[LDA] NiSi2 on Si, type A, 1/3 Sb in plane 0, doped to 3 × 10²⁰ cm⁻³: n-type SBH = 0.0262 eV, W_sep = 2.34 J m-2, depth of E_F in the slab's own bands = 0.00 eV, common logarithm of the p-contact specific contact resistance = -8.61 Ω cm²